{"compound": "Sc3RhGa2AlSn2", "space_group": "Amm2, #38", "system": "recoil-free γ-ray resonance absorption by tin-119", "method": "DFT (r2SCAN)", "Sn Mössbauer isomer shift with respect to CaSnO3 or SnO2 [mm/s]": 1.74, "quadrupolar splitting for Sn [mm/s]": 1.03, "principal EFG component Vzz at the Sn site [×10²¹ V/m²]": -12.2, "asymmetry parameter of the electric field gradient at Sn": 0.38}